With r²SCAN, we obtain for NiMgY (No. 12) an absorption cross section per unit volume of a small sphere in water from 400 to 700 nm of 20 μm²/μm³ and an absorption cross section per unit volume of a small sphere in water from 700 to 1350 nm of 5.4 μm²/μm³.
With r2SCAN+rVV10, we obtain for InCdTl2Cl5 (No. 71) a me* of 0.63 m_e.